Computed values

optB88-vdW predicts that PdMnP (space group P-62m, No. 189) (remark: not the ground state) has an electronic density of states near the Fermi level (within about 0.2 eV) of 0.669 states/eV per atom, a spin polarization around the Fermi energy of -17.75 % and a largest atomic spin magnetic moment of 3.509 Bohr magnetons.
optPBE-vdW gives C15 Co₂Y (remark: doubtful: the cell isn't fully relaxed) an electronic density of states near the Fermi level (within about 0.2 eV) of 1.256 states/eV per atom, a spin polarization around the Fermi energy of -41.99 % and a largest atomic spin magnetic moment of 0.997 Bohr magnetons.
TPSS gives CoY (space group Cmcm, No. 63) an electronic density of states near the Fermi level (within about 0.2 eV) of 1.077 states/eV per atom and a mean Fermi velocity ⟨vF⟩ of 1.669 10⁵ m/s.
r2SCAN gives CuPtF₄ (space group Immm, No. 71) (-1.5% uniaxial strain parallel to [100]) an electronic density of states near the Fermi level (within about 0.2 eV) of 0.251 states/eV per atom, a spin polarization around the Fermi energy of -82.71 %, a largest atomic spin magnetic moment of 0.556 Bohr magnetons, an E_strain of 0.593 meV/atom and a stress along the uniaxial loading direction (positive for tension) of -0.902 GPa.
rMS-RPBEl predicts that Zr5WZn2 (space group I4/mmm) has an electronic density of states near the Fermi level (within about 0.2 eV) of 1.091 states/eV per atom.
M11-L gives FeB₄ (space group Pnnm, No. 58) (-1.5% isotropic strain within the (001) plane) an electronic density of states near the Fermi level (within about 0.2 eV) of 0.303 states/eV per atom.
LDA predicts that NiCa₂N₂ (space group C2/m, No. 12) (-1% uniaxial strain parallel to [010]) has an electronic density of states near the Fermi level (within about 0.2 eV) of 0.420 states/eV per atom.
N12 gives NiCo₄Mn (space group P2/m, No. 10) (fixed MnCo₄Pd cell) an electronic density of states near the Fermi level (within about 0.2 eV) of 1.075 states/eV per atom, a spin polarization around the Fermi energy of -65.08 % and a largest atomic spin magnetic moment of 3.267 Bohr magnetons.
r2SCAN predicts that AlCuAgPt (space group Pmmm, No. 47) (shear strain of +1.5% between the [010] and [100] directions) has an electronic density of states near the Fermi level (within about 0.2 eV) of 0.350 states/eV per atom, a mean Fermi velocity ⟨vF⟩ of 7.551 10⁵ m/s, an E_strain of 1.007 meV/atom and a shear stress τ of 1.470 GPa.
PBEsol gives NiIrMnTi (space group P4₂/mmc, No. 131) (fixed TiMnIrRu cell) an electronic density of states near the Fermi level (within about 0.2 eV) of 0.749 states/eV per atom, a spin polarization around the Fermi energy of -39.39 %, a C11 of 263.0 GPa, a C12 of 59.00 GPa, a C13 of 182.8 GPa and a C33 of 200.3 GPa.
WC gives GaCuMg₄ (space group I422, No. 97) (P = 2 GPa) an electronic density of states near the Fermi level (within about 0.2 eV) of 0.359 states/eV per atom.
HSE06 predicts that ZnAgTe₂ (space group I-42d, No. 122) has an electronic density of states near the Fermi level (within about 0.2 eV) of 0.573 states/eV per atom.
PBEsol gives GaCo₃Ti₂ (space group R-3m, No. 166) an electronic density of states near the Fermi level (within about 0.2 eV) of 0.962 states/eV per atom, a shear modulus (VRH average) of 101.9 GPa, a polycrystalline Young's modulus (Hill) of 262.1 GPa, a C11 of 360.9 GPa, a C12 of 112.5 GPa and a C13 of 132.2 GPa.
rev-vdW-DF2 predicts that 1T-PtSe2 (space group P-3m1) (+3.38% shear strain between [1-100] and [11-20]) has an electronic density of states near the Fermi level (within about 0.2 eV) of 0.282 states/eV per atom, a mean Fermi velocity ⟨vF⟩ of 4.337 10⁵ m/s, an E_strain of 4.293 meV/atom and a shear stress τ of 1.984 GPa.
HSE06 predicts that Pd₂Ni₇ (space group P-62m, No. 189) (remark: doubtful: the cell isn't fully relaxed) has an electronic density of states near the Fermi level (within about 0.2 eV) of 0.315 states/eV per atom, a spin polarization around the Fermi energy of -36.08 % and a largest atomic spin magnetic moment of 1.032 Bohr magnetons.
SCAN gives V2RhPd (space group P4/mmm) an electronic density of states near the Fermi level (within about 0.2 eV) of 0.884 states/eV per atom and a mean Fermi velocity ⟨vF⟩ of 3.902 10⁵ m/s.
r2SCAN-L predicts that Ni₃PdGeSi₃ (space group R3, No. 146) has an electronic density of states near the Fermi level (within about 0.2 eV) of 0.386 states/eV per atom.
PBEsol+D3(BJ) gives Cu3AsSe4 (space group P-43m) an electronic density of states near the Fermi level (within about 0.2 eV) of 0.466 states/eV per atom.
r2SCAN gives RhSnF₆ (space group R-3, No. 148) an electronic density of states near the Fermi level (within about 0.2 eV) of 0.325 states/eV per atom.
r2SCAN gives InHfLu (space group P4/nmm, No. 129) an electronic density of states near the Fermi level (within about 0.2 eV) of 0.751 states/eV per atom.
vdW-DF3-opt2 gives Rh₄Ir (space group I4/m, No. 87) an electronic density of states near the Fermi level (within about 0.2 eV) of 1.259 states/eV per atom.
LDA (VWN) predicts that NiV₃ (space group Pm-3n, No. 223) (fixed V₃Ir cell) has an electronic density of states near the Fermi level (within about 0.2 eV) of 1.586 states/eV per atom.
LDA predicts that VHf₂SSe₅ (space group P3m1, No. 156) has an electronic density of states near the Fermi level (within about 0.2 eV) of 0.374 states/eV per atom, a spin polarization around the Fermi energy of 76.13 % and a largest atomic spin magnetic moment of 1.167 Bohr magnetons.
SCAN gives Ga₂Ir₂Ca (space group P4/mbm, No. 127) an electronic density of states near the Fermi level (within about 0.2 eV) of 0.263 states/eV per atom.